Calculated properties

[r²SCAN] Cd2SO (P4/mmm), -0.5% biaxial strain in the (110) plane: strain normal to the (110) plane = 0.464 %
[PBEsol] Ti5C2N3 (I4/mmm), (110) plane strained biaxially by -0.5%: strain normal to the (110) plane = 0.208 %
[r²SCAN] Al6ZnHg (P4/mmm), (110) plane strained biaxially by +1.2%: strain normal to the (110) plane = -1.025 %
[PBEsol] InScLu2N4 (I-4m2), (110) plane strained biaxially by -2.25%: strain normal to the (110) plane = 1.380 %
[PBEsol] Ag2NiSn (P4/nmm), +3% biaxial strain in the (110) plane: strain normal to the (110) plane = -3.220 %
[r²SCAN] rutile SnO2 (P4_2/mnm), (110) plane strained biaxially by +1%: strain normal to the (110) plane = -0.379 %
[PBEsol] Ta2LaNaO6 (P4/mmm), (110) plane strained biaxially by +2%: strain normal to the (110) plane = -2.015 %
[PBEsol] Al4CuRu (P4/mmm), (110) plane strained biaxially by +0.75%: strain normal to the (110) plane = -0.770 %
[PBEsol] NiCoCaAs2 (I-4m2), (110) plane strained biaxially by +2%: strain normal to the (110) plane = -2.204 %
[PBEsol] NbTaC2 (P4/mmm), (110) plane strained biaxially by -1.5%: strain normal to the (110) plane = 0.452 %
[PBEsol] Cr2FeRuN (P4/mmm), -1% biaxial strain in the (110) plane: strain normal to the (110) plane = 0.718 %